First-principles data

Task: estimate the Stillinger-Weber (force field) result for ordered Hg0.25Zn0.75S0.5Se0.5 (Cm).
Answer: bulk modulus 73 GPa

Task: estimate the DFT-PBE result for B1 niobium carbide.
Answer: bulk modulus 303 GPa
Experiment gives it a bulk modulus of 320 GPa (298 K, isothermal).

Task: estimate the PET-OMat-S (machine-learned potential) result for Hf3Ti2NbN6 (Amm2).
Answer: bulk modulus 258 GPa

Q: What does DFT-PBE give for ordered CdSe0.5Te0.5 (P3m1)?
A: The bulk modulus is 38 GPa.